Simulation summary

crystal & space group & system & functional & E$_f$ [eV] \\
\hline
Al$_5$P$_3$Se$_3$ & No. 25 & neutral selenium monovacancy ($\mathrm{V_{Se}}$), site 1b at 0 0.5 0.25, Se-rich & DFT (r2SCAN) & 2.80 \\